Simulation summary

crystal	space group	experimental value	functional	result
tetragonal B1 Ca2 N2 Rh1	#123	-	r2SCAN	calculated density 4.34 g cm⁻³; E_coh per atom 5.20 eV per atom; DOS at EF 0.028 per eV per atom
CsRe2P2	I4/mmm	-	r²SCAN+rVV10	calculated density 8.50 g cm⁻³; ΔE vs. competing phases 104 meV/atom; E_coh per atom 5.10 eV per atom; DOS at EF 0.51 per eV per atom
orthorhombic Au1 Cs2 F1	#63	-	r²SCAN+rVV10	calculated density 5.86 g cm⁻³; E_coh per atom 3.14 eV per atom
CsCl-type ScCu	-	-	r2SCAN	calculated density 5.32 g cm⁻³; E_coh per atom 4.23 eV per atom; DOS at EF 0.62 per eV per atom
Os2AlSi	Fm-3m	-	PBEsol	calculated density 14.02 g cm⁻³; DOS at EF 0.46 per eV per atom
tetragonal Ni2 P2 Sr1	#139	-	PBEsol	calculated density 5.91 g cm⁻³; DOS at EF 0.47 per eV per atom
tetragonal H4 Hf1 Ta1	#123	-	r2SCAN	calculated density 12.38 g cm⁻³; ΔE vs. competing phases 33 meV/atom; E_coh per atom 4.26 eV per atom; DOS at EF 0.31 per eV per atom
RhOCl	Pmmn	-	r²SCAN+D4	calculated density 5.26 g cm⁻³; ΔE vs. competing phases 84 meV/atom
hexagonal molybdenum diboride	#194	MoB2 (phase not stated): density 7.78 g/cm³ (X-ray density), cohesive energy 446.1 kcal/mol (derived from the formation enthalpy)	r2SCAN	calculated density 6.84 g cm⁻³; E_coh per atom 6.35 eV per atom; DOS at EF 0.168 per eV per atom
tetragonal Cl2 F1 Rb1	#123	-	r²SCAN+rVV10	calculated density 2.79 g cm⁻³; ΔE vs. competing phases 0 meV/atom; E_coh per atom 2.68 eV per atom
hexagonal ordered Rb0.5K0.25Na0.25Te	#187	-	PBE	calculated density 3.46 g cm⁻³; ΔE vs. competing phases 49 meV/atom; E_coh per atom 2.43 eV per atom
monoclinic Ba1 La1 Pt2	#11	-	r2SCAN	calculated density 10.05 g cm⁻³; ΔE vs. competing phases 4 meV/atom; E_coh per atom 5.41 eV per atom; DOS at EF 0.51 per eV per atom